Task: estimate the r2SCAN on HSE06 geometries result for a defect pair of substitutional Au and substitutional In in diamond cubic Si (charge -1, spin 1/2, about Cs symmetry, nucleus: Si with 3 Si at 2.33 to 2.36 Å and 1 In at 2.54 Å, 4.57 Å from the atom with the most spin, mean of 2 alike) (remark: the isotropic part lacks core polarization).
Answer: isotropic ²⁹Si hyperfine coupling a -12.7 MHz and axial ²⁹Si hyperfine coupling b (A∥ = a + 2b) -4.10 MHz

Task: estimate the r2SCAN with half a core hole result for an O atom (of a hydroxyl; neighbours Ga at 1.89 Å (which has 4 O), Ga at 1.89 Å (4 O); H at 1.048 Å; 1.05 Å from the defect) at interstitial H (charge +1; as a hydroxyl; nearest metals Ga at 2.2 Å, Ga at 2.3 Å, Ga at 2.6 Å, Ga at 2.8 Å and Ga at 3.4 Å) in non-crystalline Ga-Zn oxide of metal composition Ga:Zn = 2:1 (broadening of 1 eV, energy axis shifted so the ZnO peak matches experiment) (remark: not checked against measurements; a learned potential made the glass).
Answer: peak cross-section of the O K-edge absorption (1st of 2 peaks) 1.03 Mb and peak cross-section of the O K-edge absorption (2nd of 2 peaks) 1.33 Mb

Task: estimate the DFT-HSE06 result for an In vacancy with 2 added H atoms near the amorphous Al2O3/bixbyite In2O3(001) interface (site in bixbyite In2O3, depth 3.7 Å, origin at interface 1) (remark: one site in one model).
Answer: net spin moment (charge state +2) 1 μB and largest Hirshfeld spin of one atom, on O (charge state +2) 0.50 μB

Task: estimate the r2SCAN ΔSCF on r2SCAN+rVV10 geometries result for a C atom (in C2H6GaO; bonded to 2 H, C and Ga) of the adsorbed product of the step O-GaEt2* + H2O → O-GaEt(OH)* + C2H6 (earlier: GaEt3 binds at O-H and loses Et as C2H6) on hydroxylated (010) face of beta-Ga2O3 bearing 5.8 terminal and 5.8 bridging OH groups per square nanometer (surface coverage 0.73 nm⁻²) (remark: not checked against measurements; the product may have lower forms).
Answer: core-level C 1s binding-energy shift (relative to C bonded to 2 H, C and Ga in gaseous GaEt3) -0.07 eV, initial-state part of the C 1s shift (relative to C bonded to 2 H, C and Ga in gaseous GaEt3) 0.79 eV and final-state (screening) part of the C 1s shift (relative to C bonded to 2 H, C and Ga in gaseous GaEt3) -0.86 eV

Task: estimate the r2SCAN+rVV10 result for the band of the bend of NH bonded to two Si (the highest in wavenumber of 3 such; one mode per cell) at the reacting site after the step N-H* + Si(nPr)Cl3 → N-Si(nPr)Cl2* + HCl on β-Si3N4(0001) surface terminated with 6.0 NH2 and 6.0 NH per nm² (A_cell = 1.5 nm²) (remark: such values missed their lab check in r2SCAN+rVV10; the product may have lower forms).
Answer: harmonic wavenumber 1297 cm-1

Task: estimate the r2SCAN+rVV10 result for the reaction O-WCl4* + H2O → O-WCl3(OH)* + HCl (co-reactant's ligand exchange; following O-H* + WCl5 → O-WCl4* + HCl; the grafted W is bonded to one O of the surface) on hydroxylated α-Al2O3(0001), with 15.3 bridging OH per nm² (1.37 nm² cell).
Answer: length of the new W-O bond in the product 1.91 Å

Q: What does RPBE on r2SCAN+rVV10 geometries give for a short-circuited RuAl(110)/Hf0.5Zr0.5O2(001)/RuAl(110) capacitor with a ferroelectric Pca2_1 film (8 cation planes thick, ordered alloy, CsCl-type RuAl strained to fit the film, abrupt single-domain model, polarization counted from cubic fluorite, with 1 O added for each outermost cation at its top interface, polarized away from the top interface) (remark: not checked against measurements; an electrode reconstructed)?
A: The shift of the top interface's electron barrier from the stoichiometric interface's is 0.05 eV.

Q: What does LAK on r2SCAN geometries give for an O atom (bonded to 2 Ga and 2 Zn at 1.92 to 2.14 Å) (the lower in coupling of 2 such) in non-crystalline Ga-Zn oxide of metal composition Ga:Zn = 1:1 (undefected host, quenched structure no. 4) (remark: such values missed their lab check; a learned potential made the glass)?
A: The quadrupole coupling C_Q of ¹⁷O is 1.54 MHz.

Q: What does PBEsol on HSE06 geometries give for B on Si's site next to S on O's site in α-quartz SiO2 (space group P3221) (charge 0, spin 1/2, about C1 symmetry)?
A: The net spin on all the B atoms is 0.00 electrons, the net spin on all the O atoms is 0.18 electrons, the net spin on all the S atoms is 0.81 electrons and the net spin on all the Si atoms is 0.01 electrons.

Task: estimate the DFT-HSE06 result for Au on Ti's site in rutile TiO2 (space group P42/mnm) (net spin 1 μB at charge -2 and 0 μB at charge -3, in a metastable form at charge -2) (remark: depends on the cell's size; a lower state was found; such barriers missed their lab check, and real ones can be far lower).
Answer: classical capture barrier from the configuration-coordinate curves (electron capture at charge -2) 0.02 eV and Marcus capture barrier (electron capture at charge -2) 0.01 eV

Task: estimate the RPBE//rev-vdW-DF2 result for the reaction NH3* + Cl* → NH2* + HCl* on Si/Ti-terminated C54-TiSi2(131) (axes a < b < c) (remark: freeing the products takes more than this barrier; a reactant or product has no intact minimum).
Answer: activation barrier from the separately adsorbed reactants 2.35 eV

Task: estimate the DFT-r2SCAN result for an O atom (bonded to 1 Ga and 3 Zn; 2.77 Å from the defect) at an O vacancy (charge 0; the missing O was bonded to 2 Ga and 1 Zn; nearest metals Ga at 1.5 Å, Ga at 1.5 Å, Zn at 2.1 Å, Zn at 3.0 Å and Zn at 3.4 Å) in non-crystalline Ga-Zn oxide of metal composition Ga:Zn = 1:5 (remark: not checked against measurements; a learned potential made the glass; with the core hole its sign may differ).
Answer: initial-state O 1s binding-energy shift (relative to its element's mean in the defect-free film) -0.49 eV and initial-state O 1s binding-energy shift (relative to the same atom without the defect) -0.04 eV

Task: estimate the DFT-r2SCAN result for a defect pair of N substituting for O and N substituting for O in bixbyite Y2O3 (lowest-energy structure taken separately for each charge) (remark: depends on the cell's size; not checked against measurements).
Answer: lowest principal value of the elastic dipole (positive if it expands the crystal) (charge +4, Fermi level at the valence band top) 7.5 eV, middle principal value of the elastic dipole (positive if it expands the crystal) (charge +4, Fermi level at the valence band top) 14.0 eV and highest principal value of the elastic dipole (positive if it expands the crystal) (charge +4, Fermi level at the valence band top) 19.1 eV

Q: What does ωB97M-V/C-PCM//B3LYP-D4 give for the aqueous reaction SiF3(CH=CH2) + H2O → CH2(=CH2) + SiF3(OH) (undissociated molecules at 1 mol/L in pure water, no explicit solvent) (remark: checked against only a few measurements)?
A: The Gibbs energy of reaction at 25 °C is -98.5 kJ/mol.

Q: What does PBEsol ΔSCF on r2SCAN+rVV10 geometries give for a surface O atom (bonded to H and 2 Hf; 0.1 Å above the adsorbate-free surface's top heavy atom) beside reacted EtCOOH (split into C3H5O2 (on Hf) and H (on O)) on clean m-HfO2(-111) (surface coverage 0.76 nm⁻²) (remark: its lab check passed, but had no case like this; other products may be lower)?
A: The core-level O 1s binding energy (from the vacuum level of the adsorbate-free surface, calibrated to one measured line) is 537.25 eV and the core-level O 1s binding-energy shift (relative to the substrate's own line) is 1.60 eV.

Q: What does optB88-vdW//rev-vdW-DF2 give for SiHN(CH3)2(a) → N(CH3)2(a) + SiH(a), CoSi2(110), Co/Si termination (remark: the same calculation in rev-vdW-DF2 missed its lab check)?
A: The activation barrier from the adsorbed reactant is 0.58 eV.

Task: estimate the r2SCAN+rVV10 result for wurtzite GaN with Zn on 25% of the cation sites and Mo on 8.33% of the cation sites (stress-free, one quasi-random Ga32Zn12Mo4N48 cell) (remark: an electronic state is unsure).
Answer: mean internal parameter u 0.3758

Q: What does optB88-vdW//rev-vdW-DF2 give for CH3CH(CH3)OH* → CH3CH(CH3)O* + H* on Mo(110) precovered with 8.0 Cl/nm² (lateral cell area: 1.12 nm²) (remark: the same calculation in rev-vdW-DF2 missed its lab check on clean surfaces' barriers)?
A: The energy of the transition state less that on the clean surface, both relative to the gas is 0.96 eV.

Q: What does optB88-vdW//rev-vdW-DF2 give for the reaction Zr(CH3)2Cp2* → Zr(CH3)2(Cp)* + (Cp)* on Si-terminated ZrSi2(021) (axes c < a < b) (remark: this method puts whole depositions too far uphill)?
A: The reaction energy (each species adsorbed separately) is -0.22 eV.

Task: estimate the DFT-r2SCAN result for interstitial oxygen in low-density amorphous InGaZnO4 (5.53 g/cm³) (at a site where it rests at charge 0 as a peroxide ion, with O bonded to Zn at 2.06 Å, Ga at 2.28 Å, In at 2.38 Å, and O bonded to Zn at 2.01 Å, In at 2.19 Å) (remark: a learned potential made the glass; not checked against measurements, and a related check on crystals missed; the RPA puts such levels lower in energy; one site in one model).
Answer: transition level below conduction band (0/-2) 0.71 eV

Q: What does r2SCAN+rVV10 on rev-vdW-DF2 geometries give for an ordered monolayer of the thiol C12H26S (R-SH → RS* + ½ H2, R = dodecyl) on bare WC(0001), ending in W (remark: this kind of calculation missed its lab check)?
A: The packing density with the lowest energy per molecule (out of 3.9, 4.55 and 5.47) is 3.90 molecules/nm².

Task: estimate the rev-vdW-DF2 result for CH2CCHC(CH2)O_ads → CH2C(O)CHCCH_ads + H_ads on aluminum-terminated NiAl(100) (remark: this method missed its lab check).
Answer: activation barrier from the adsorbed reactant 0.63 eV

Task: estimate the ωB97X-D3(BJ) result for the gas-phase ligand exchange Al(CH3)2Cl + Al(N(CH3)2)3 → Al(N(CH3)2)(CH3)Cl + Al(N(CH3)2)2(CH3).
Answer: Al-N distance (new bond in the first product) 1.76 Å, Al-N Mayer bond order (new bond in the first product) 1.19, Hirshfeld charge on the Al in the first product 0.56 e, Al-C distance (new bond in the second product) 1.95 Å, Al-C Mayer bond order (new bond in the second product) 1.10 and Hirshfeld charge on the Al in the second product 0.57 e

Task: estimate the DFT-r2SCAN result for an O atom (bonded to 2 In and 2 Zn; 3.72 Å from the defect) at interstitial H (charge -1; as H on metal; nearest metals In at 1.8 Å, Ga at 1.9 Å, Zn at 2.5 Å, Zn at 3.2 Å and In at 3.3 Å) in amorphous indium gallium zinc oxide with an atomic ratio of In:Ga:Zn = 2:1:3 (remark: not checked against measurements; a learned potential made the glass; usually not the lowest form at this charge; includes a lasting rearrangement of the glass; without the cell's charged background, about 0.2 eV higher per unit of positive charge; with the core hole its sign may differ).
Answer: initial-state O 1s binding-energy shift (relative to its element's mean in the defect-free film) -0.20 eV and initial-state O 1s binding-energy shift (relative to the same atom without the defect) -0.02 eV